Al6NbZr [Fm-3m, cubic], spin-orbit: if heavy by anisotropic Eliashberg theory in r2SCAN → superconducting temperature by anisotropic Eliashberg theory in r2SCAN, with any correction for spin-orbit coupling 3.6 K
sodium magnesium hydride (NaMgH3) [Pnma, orthorhombic] by Boltzmann equation in r2SCAN → share of the lattice thermal conductivity that is tunnelling between modes at 300 K by the Boltzmann equation in r2SCAN 8.00 %, ratio of the best direction's lattice thermal conductivity to the worst's at 300 K by the Boltzmann equation in r2SCAN 1.12, lattice thermal conductivity in its worst direction at 300 K by the Boltzmann equation in r2SCAN 5.64 W/(m K), mean width of the phonons, as a share of their frequency, at 300 K by the Boltzmann equation in r2SCAN 3.70 %, mean lattice thermal conductivity in r2SCAN at 300 K 6.08 W/(m K)
NO5Zr4 [P-42m, tetragonal] by r2SCAN → volume 11.3 Å³ per atom
K2Co4AsTe3 [Amm2] by r2SCAN → largest atomic moment 1.93 μB, magnetisation 0.00 T, size of the spin polarisation at Fermi level 0.00 %, lead of parallel spins over the best other order -13 meV per magnetic atom
Cu2S2SiTe2Zn [C2, monoclinic] by r2SCANh (remark: without LO-TO splitting) → highest zone-center phonon 473 cm⁻¹
Cl6Na3Nd [R3, rhombohedral] by at 0 K, r2SCAN+rVV10 → largest clamped Pockels coefficient r 1.50 pm/V, clamped n³r in the best direction 6.3 pm/V, largest clamped n³r over the permittivity along the field 1.00 pm/V
BaHo2O5Pd [P4/mbm, tetragonal], temperature: 300, mass of: Ba, mass: 226.0 by Boltzmann equation in r2SCAN, with Ba's mass set to 226 → share of the lattice thermal conductivity that is tunnelling between modes at 300 K by the Boltzmann equation in r2SCAN, with one element's mass changed 15.00 %, share of the heat-carrying phonons' scattering that is by four-phonon collisions at 300 K by the Boltzmann equation in r2SCAN, with one element's mass changed 8.0 %, free path beyond which half of the heat is carried at 300 K by the Boltzmann equation in r2SCAN, with one element's mass changed 9.3 nm, lattice thermal conductivity along a at 300 K by the Boltzmann equation in r2SCAN, with one element's mass changed 2.68 W/(m K), lattice thermal conductivity along b at 300 K by the Boltzmann equation in r2SCAN, with one element's mass changed 2.68 W/(m K), lattice thermal conductivity along c at 300 K by the Boltzmann equation in r2SCAN, with one element's mass changed 3.63 W/(m K)
NaAlGe5 [P1] by r2SCAN+rVV10 → bulk modulus 60 GPa
GeSi2O6 [C2] by G0W0@r2SCAN (with r2SCAN's spin-orbit coupling added) → calculated least direct gap by G0W0 with spin-orbit coupling 8.06 eV, calculated excess of the least direct gap over the band gap by G0W0 with spin-orbit coupling 0.11 eV
O13Ta2Ti4 [Ima2, orthorhombic] by HSE06, on the structure from r2SCANh → electronic permittivity in HSE06 6.03
Ca2SnSiO4Br2 [P-1] by r2SCAN+rVV10 → bulk modulus 37 GPa
pyrochlore Ca2O7Ru2 by r2SCAN → density 4.94 g/cm³, energy above competing phases 9 meV/atom, cohesive energy 5.31 eV/atom
TiNbN2 [P63/mmc], start: r²SCAN by G0W0@r2SCAN → lifetime of electrons at 2 eV by G0W0 2.2 fs, inelastic mean free path of electrons at 2 eV by G0W0 0.6 nm, lifetime of holes at 2 eV by G0W0 8.6 fs, inelastic mean free path of holes at 2 eV by G0W0 3.5 nm, inelastic mean free path of electrons at 5 eV by G0W0 0.3 nm
Nb3W [Immm, orthorhombic] by r2SCAN → magnetic moment 0.00 μB per atom
B2Pt3 [P63/mmc, hexagonal] by r2SCAN → density 16.40 g/cm³, cohesive energy 6.08 eV/atom, states at Fermi level 0.139 per eV per atom
calcium chloride iodide (CaICl) [C2/m, monoclinic] by HSE06 → complexity factor of the electrons in HSE06 2, electron mass in HSE06, in the lightest direction 0.63 mₑ, electron mass in HSE06, in the heaviest direction 2.40 mₑ, least vertical distance from the electrons' band to the next, near its edge, in HSE06 0.01 eV, assured complexity factor of the electrons in HSE06 1.4, assured density-of-states mass of the electrons in HSE06 0.91 mₑ